Computed values

Calculations on tetragonal Lu5In3O [I4/mcm] with r2SCAN yield a resistivity rise at 300 K of 0.36 % per K, a resistivity at 77 K of 10 μΩ cm, a resistivity of 8nm wire along best of three axes at 300 K of 90 μΩ cm, a current weighted mean free path at 300 K of 15 nm, a Drude lifetime at 300 K of 33 fs and an electronic thermal conductivity by Wiedemann Franz at 300 K of 13 W/(m K).

With r2SCAN, we obtain for orthorhombic CuS a resistivity rise at 300 K of 0.36 % per K, a resistivity at 77 K of 6.1 μΩ cm, a resistivity of 8nm wire along best of three axes at 300 K of 36 μΩ cm, a current weighted mean free path at 300 K of 7.5 nm, a Drude lifetime at 300 K of 13 fs and an electronic thermal conductivity by Wiedemann Franz at 300 K of 23 W/(m K).

Calculations on rhombohedral Zr5Al2C3 [R-3m] with r2SCAN yield a resistivity rise at 300 K of 0.38 % per K, a resistivity at 77 K of 4.7 μΩ cm, a resistivity of 8nm wire along best of three axes at 300 K of 32 μΩ cm, a current weighted mean free path at 300 K of 7.9 nm, a Drude lifetime at 300 K of 13 fs and an electronic thermal conductivity by Wiedemann Franz at 300 K of 25 W/(m K).

Calculations on tetragonal MoPd2Au [P4/mmm] with PBEsol+SOC yield a resistivity rise at 300 K of 0.35 % per K, a resistivity at 77 K of 1.7 μΩ cm, a resistivity of 8nm wire along best of three axes at 300 K of 16 μΩ cm, a current weighted mean free path at 300 K of 13 nm, a Drude lifetime at 300 K of 13 fs and an electronic thermal conductivity by Wiedemann Franz at 300 K of 76 W/(m K).

With r2SCAN, we obtain for orthorhombic SmZn2 [Imma] a resistivity rise at 300 K of 0.35 % per K, a resistivity at 77 K of 11 μΩ cm, a resistivity of 8nm wire along best of three axes at 300 K of 62 μΩ cm, a current weighted mean free path at 300 K of 2.8 nm, a Drude lifetime at 300 K of 5.7 fs and an electronic thermal conductivity by Wiedemann Franz at 300 K of 13 W/(m K).

With r2SCAN, we obtain for cubic Sc3SnC [Pm-3m] a resistivity rise at 300 K of 0.41 % per K, a resistivity at 77 K of 2.3 μΩ cm, a resistivity of 8nm wire along best of three axes at 300 K of 59 μΩ cm, a current weighted mean free path at 300 K of 8.0 nm, a Drude lifetime at 300 K of 21 fs and an electronic thermal conductivity by Wiedemann Franz at 300 K of 29 W/(m K).

Calculations on Nb3Ni2Si [Fd-3m] with r2SCAN yield a resistivity rise at 300 K of 0.36 % per K, a resistivity at 77 K of 41 μΩ cm, a resistivity of 8nm wire along best of three axes at 300 K of 270 μΩ cm, a current weighted mean free path at 300 K of 1.3 nm, a Drude lifetime at 300 K of 7.4 fs and an electronic thermal conductivity by Wiedemann Franz at 300 K of 3.0 W/(m K).

With PBEsol+SOC, we obtain for ScPtIn [P-62m] a resistivity rise at 300 K of 0.35 % per K, a resistivity at 77 K of 12 μΩ cm, a resistivity of 8nm wire along best of three axes at 300 K of 46 μΩ cm, a current weighted mean free path at 300 K of 3.5 nm, a Drude lifetime at 300 K of 7.3 fs and an electronic thermal conductivity by Wiedemann Franz at 300 K of 12 W/(m K).

With r2SCAN, we obtain for orthorhombic LaNiGe2 [Cmcm] a resistivity rise at 300 K of 0.36 % per K, a resistivity at 77 K of 4.3 μΩ cm, a resistivity of 8nm wire along best of three axes at 300 K of 35 μΩ cm, a current weighted mean free path at 300 K of 6.5 nm, a Drude lifetime at 300 K of 11 fs and an electronic thermal conductivity by Wiedemann Franz at 300 K of 29 W/(m K).

Calculations on MnP-type NiSi [Pnma] with r2SCAN yield a resistivity rise at 300 K of 0.39 % per K, a resistivity at 77 K of 1.0 μΩ cm, a resistivity of 8nm wire along best of three axes at 300 K of 17 μΩ cm, a current weighted mean free path at 300 K of 14 nm, a Drude lifetime at 300 K of 18 fs and an electronic thermal conductivity by Wiedemann Franz at 300 K of 79 W/(m K).

Calculations on BaMg2 [P63/mmc] with r2SCAN yield a resistivity rise at 300 K of 0.35 % per K, a resistivity at 77 K of 11 μΩ cm, a current weighted mean free path at 300 K of 4.7 nm, a Drude lifetime at 300 K of 9.6 fs, an electronic thermal conductivity by Wiedemann Franz at 300 K of 13 W/(m K) and a plasma energy of 3.0 eV.

With r2SCAN, we obtain for Sc8Te [P-62m] a resistivity rise at 300 K of 0.36 % per K, a resistivity at 77 K of 17 μΩ cm, a resistivity of 8nm wire along best of three axes at 300 K of 50 μΩ cm, a current weighted mean free path at 300 K of 2.2 nm, a Drude lifetime at 300 K of 8.6 fs and an electronic thermal conductivity by Wiedemann Franz at 300 K of 7.3 W/(m K).